We ran HSE06 hybrid DFT on diffusion of boron-site magnesium via boron vacancies in zinc-blende boron arsenide (q=-4) (remark: The guest and the vacancy have formal charges of one sign, so they may repel, and be kept together only by the definition; The r2SCAN search in 216 sites also met a path whose top is at only about 3.3 eV; The program warned of excitonic_instability at the lowest form or on the highest hop, so an electronic state may not be the lowest; At the highest saddle the closed shell isn't the lowest electronic state; In r2SCAN a state with 2 unpaired electrons is lower at the lowest form or the saddle, and no path was calculated in it) and found that its three-dimensional migration energy is 4.06 eV.